Q: What does r2SCAN give for NaCa4(BO3)3 (Ama2)?
A: The formation energy is -3.01 eV atom⁻¹.

Q: What does PBEsol give for In4Sn (P3m1)?
A: The formation energy is 0.01 eV atom⁻¹.

Task: estimate the r2SCAN result for OsBe4Si (P-6m2).
Answer: formation energy -0.24 eV atom⁻¹

Task: estimate the HSE06 result for InTiTaO6 (Pc).
Answer: formation energy -2.65 eV atom⁻¹

Q: What does r2SCAN give for MgPdAl (Pnma)?
A: The formation energy is -0.64 eV atom⁻¹.

Task: estimate the r2SCAN+D4 result for GaHCl2 (C2/c).
Answer: formation energy -0.91 eV atom⁻¹

Task: estimate the r2SCAN result for Sc16O21 (P-1) (spin-unpolarized).
Answer: formation energy -3.61 eV atom⁻¹

Task: estimate the HSE06 result for AgSiP (R3m).
Answer: formation energy -0.09 eV atom⁻¹

Q: What does r2SCAN give for rock-salt lanthanum monoselenide?
A: The formation energy is -2.26 eV atom⁻¹.
When it is measured, the formation enthalpy is -398.5 kJ/mol (298.15 K, derived from measured atomisation enthalpy, Knudsen effusion mass spectrometry).

Task: estimate the r2SCAN+rVV10 result for Rb3IF2 (P-3m1).
Answer: formation energy -2.44 eV atom⁻¹

Q: What does r2SCAN give for V2Re2OsSi (P-3m1)?
A: The formation energy is -0.43 eV atom⁻¹.

Q: What does r2SCAN+rVV10 give for Al5GeSb4 (I-4)?
A: The formation energy is -0.13 eV atom⁻¹.

Q: What does r2SCAN give for Li2Hg2GeSe5 (C2)?
A: The formation energy is -0.65 eV atom⁻¹.

Q: What does r2SCAN give for BaZn2F6 (P-31m)?
A: The formation energy is -3.12 eV atom⁻¹.

Task: estimate the r2SCAN+rVV10 result for Cs2NiH6 (P-3m1).
Answer: formation energy -0.24 eV atom⁻¹

Task: estimate the r2SCAN result for LiTeO3 (R3).
Answer: formation energy -1.40 eV atom⁻¹